First-principles data

* AgAu15In4 in P4/mmm, substitutional Al impurity at the In site (site 2 of 2), site fraction 1/8: r²SCAN (remark: doubtful: this method may have relaxed the cell to another structure than the given one) substitution energy -0.17 eV
* Si4Y3Zn2 in C2/m: r²SCAN a-axis lattice constant 10.70 Å, lattice parameter b 4.070 Å, length of lattice vector c 8.050 Å
* CsC2O2 in C2/m, neutral Cs interstitial, 40-atom cell: PBEsol calculated widest band gap in the vicinity of the Fermi level 2.159 eV, calculated energy gap between occupied and unoccupied states 0.025 eV
* La2PdRu in Fm-3m, neutral antisite Pd on the La sublattice, 32-site supercell, all Δμ = 0 relative to the elemental phases: PBEsol E_form 1.65 eV
* GaBPSb in P3m1, neutral Ga interstitial, 36-atom cell: r²SCAN displacement d_max of the most displaced host atom 0.188 Å
* AuW in Pm-3m: EAM (force field) cell volume per atom 17.0 Å³ per atom
* Br2Cl2Cs2Pt in Pmm2, neutral antisite Pt on the Br sublattice, 28-site supercell, all Δμ = 0 relative to the elemental phases: SevenNet-0 (machine-learned potential) E_form 4.83 eV
* TaCoNiAl in F-43m, (110) surface, 6.3 Å film: SevenNet-l3i5 (machine-learned potential) E_surf 1.68 J/m²
* Fe4P2Sc in P42/mnm, substitutional Cu impurity at the Fe site, site fraction 1/16: r²SCAN substitution energy 0.29 eV
* Ge4Nb4PdPt3 in Pm: r2SCAN+SOC density of states within about 0.4 eV of the Fermi energy 0.551 states/eV per atom, mixing enthalpy with respect to Pnma NbPtGe and Pnma NbPdGe -3.782 meV per atom
* MgO8Sc4Zn in R3m, neutral vacant O site (next to 3 Sc and 1 Zn), 28-atom supercell: HSE06 mean outward displacement of first-shell atoms from the defect site -0.056 Å, displacement d_max of the most displaced host atom 0.326 Å
* Ge3Ti5 in P63/mcm, substitutional La impurity at the Ti site (15-fold site), site fraction 1/20: PBEsol density of states within about 0.4 eV of the Fermi energy 0.785 states/eV per atom
* Hg2Se2Te3Zn3 in Cm: PBEsol cell volume per atom 28.2 Å³ per atom
* CoGa2 in Fm-3m: BEEF-vdW density of states within about 0.4 eV of the Fermi energy 0.656 states/eV per atom
* scheelite-type barium tungsten oxide, substitutional Ce impurity at the Ba site, site fraction 1/4: r²SCAN calculated widest band gap in the vicinity of the Fermi level 3.413 eV, calculated energy gap between occupied and unoccupied states 0.402 eV
* Ti4SbN2S in P-6m2, (11-20) surface, 7.9 Å film: r²SCAN calculated energy band gap 0.00 eV
* FeIrPt6 in I4/mmm: PET-OMat-S (machine-learned potential) B_0 169 GPa
* SrCrF6 in R-3m, (11-20) surface, 3.6 Å film: r²SCAN electron affinity χ 7.00 eV
* In2Sb2Se3Te3 in C2/m, two-dimensional structure, 2-layer slab: r2SCAN+D3(BJ) electron affinity χ 4.73 eV
* Al2Au3(10-11) surface in R-3m, slab thickness = 10.5 Å: r2SCAN+D4 density of states within about 0.2 eV of the Fermi energy 0.354 states/eV per atom
* Cr2Nb2Ti3 in C2/m: MACE-MPA-0 (machine-learned potential) cell volume per atom 15.8 Å³ per atom
* Hf4GeC2Bi in P-6m2: PBEsol C33 243.8 GPa, C44 93.81 GPa, polycrystalline Poisson's ratio ν (Hill average) 0.262, polycrystalline longitudinal elastic wave velocity v_l 4.494 km/s, speed of sound (shear waves, polycrystal) 2.553 km/s, elastic Debye temperature θ_D 331.1 K
* ordered GaP0.2Sb0.8 in Imm2: HSE06 cell volume per atom 27.0 Å³ per atom
* MgRh2Si(110) surface in Fm-3m, slab thickness = 10.5 Å: MACE-MPA-0 (machine-learned potential) E_surf 1.36 J/m²